Zr2WVC4 in R3m, #160, (11-20) facet, 4.7 Å slab by r²SCAN+SOC (remark: doubtful: it includes the strain energy of another functional's geometry) -> surface energy 3.06 J/m2
EuAuAs in P63/mmc, #194, (11-20) facet, 4.4 Å slab by DFT-PBEsol -> surface energy 0.98 J/m2
CdZnS2 in Pmc21, #26, (010) facet, 13.8 Å slab by r²SCAN+D3(BJ) -> surface energy 0.61 J/m2
MgZn2SSe2 in I-4m2, #119, (100) facet, 4.0 Å slab by DFT-r2SCAN -> surface energy 0.40 J/m2
Rb2PdN2O4Cl2 in Cmce, #64, (100) facet, 7.6 Å slab by DFT (LDA) (remark: doubtful: it includes the strain energy of another functional's geometry) -> surface energy 0.16 J/m2
Ti2Ru3Ni2Al3 in C2/m, (110) surface, 8.0 Å film by r²SCAN+rVV10 -> surface energy 2.73 J/m2
ScCo2BSi in I4mm, #107, (100) facet, 7.2 Å slab by rev-vdW-DF2 (remark: doubtful: it includes the strain energy of another functional's geometry) -> surface energy 2.71 J/m2
La4YSe5 in I4/mmm, #139, (110) facet, 8.9 Å slab by DFT (LDA) (remark: doubtful: it includes the strain energy of another functional's geometry) -> surface energy 0.65 J/m2
Hf3ZrN3 in R3m, #160, (11-20) facet, 4.8 Å slab by DFT-HSE06 (remark: doubtful: it includes the strain energy of another functional's geometry) -> surface energy 2.49 J/m2
Sr2V2O7 in C2/m, #12, (110) facet, 11.8 Å slab by DFT-HSE06 -> surface energy 0.49 J/m2
FeCoPt2 in I4/mmm, #139, (100) facet, 3.8 Å slab by DFT-HSE06 (remark: doubtful: it includes the strain energy of another functional's geometry) -> surface energy 2.27 J/m2
anatase TiO2 in I41/amd, #141, (110) facet, 6.7 Å slab by DFT (LDA) -> surface energy 1.67 J/m2; vs measured: TiO2 (anatase, I41/amd): mean surface energy = 0.74 J/m² (anhydrous surface)
Ti2CSb in P63/mmc, #194, (11-20) facet, 8.0 Å slab by SOGGA (remark: doubtful: it includes the strain energy of another functional's geometry) -> surface energy 2.08 J/m2
Ru2IrSi3 in P4/mmm, #123, (110) facet, 8.3 Å slab by PET-OMAD-S (machine-learned potential) -> surface energy 1.27 J/m2
IrRh2In3 in Cmmm, (010) surface, 19.7 Å film by r²SCAN+SOC (remark: doubtful: it includes the strain energy of another functional's geometry) -> surface energy 1.34 J/m2
TaNi4Ga in C2/m, #12, (010) facet, 15.5 Å slab by DFT-PBEsol -> surface energy 2.67 J/m2
Te in Pm-3m, #221, (111) facet, 10.9 Å slab by DFT-PBEsol (remark: doubtful: the cells may differ in a second way, such as a distortion that only some of them made, so their differences needn't come from the stated change) -> surface energy 0.34 J/m2
MnFeB2 in Amm2, #38, (010) facet, 4.3 Å slab by DFT-HSE06 (remark: doubtful: it includes the strain energy of another functional's geometry) -> surface energy 2.97 J/m2
PtNi6Zn2 in C2/m, #12, (100) facet, 7.6 Å slab by vdW-DF (remark: doubtful: it includes the strain energy of another functional's geometry) -> surface energy 1.98 J/m2
Y2Ni2Ga in Immm, #71, (100) facet, 4.1 Å slab by DFT-PBEsol -> surface energy 1.45 J/m2
CaLa4N4 in I4/m, #87, (001) facet, 10.5 Å slab by PET-OMat-S (machine-learned potential) -> surface energy 0.36 J/m2
Hf2PbC MAX phase, (11-20) facet, 5.0 Å slab by DFT-PBEsol -> surface energy 2.13 J/m2
Ba2CdZnO2S2 in P3m1, #156, (11-20) facet, 4.1 Å slab by DFT-PBEsol -> surface energy 0.47 J/m2
Ti2TaNb3 in P-1, #2, (010) facet, 5.3 Å slab by DFT-HSE06 (remark: doubtful: it includes the strain energy of another functional's geometry) -> surface energy 2.49 J/m2